First-principles data

crystal  symmetry  system  theory  result  experimental value
CdZn4Se2Te3  #160  -2% [1-100] uniaxial strain  HSE06  calculated lowest direct bandgap 1.006 eV; ΔE vs. the undeformed cell 2.128 meV atom⁻¹; uniaxial stress (+ tensile, − compressive) -1.218 GPa  -
NbRhSn  #216  -  r2SCANh  calculated lowest direct bandgap 1.640 eV  -
ordered AlP0.4Sb0.6  #160  -  HSE06  calculated lowest direct bandgap 1.038 eV; harmonic mean of the directional hole effective masses 0.253 m₀  -
YCuOTe  #129  -  TASK  calculated lowest direct bandgap 2.921 eV  -
AgInSiSe4  #82  -  LDA  calculated lowest direct bandgap 1.137 eV  -
copper aluminium disulphide (CuAlS2)  #194  -  HSE06  calculated lowest direct bandgap 2.748 eV  CuAlS2 (I-42d): band gap = 3.6 eV (direct)
MgZn2N2  #164  biaxial ε∥ = +2%, (0001) plane  HSE06  calculated lowest direct bandgap 1.446 eV  -
Cs2AgCl7  #139  +0.8% [001] uniaxial strain  LDA  calculated lowest direct bandgap 0.620 eV  -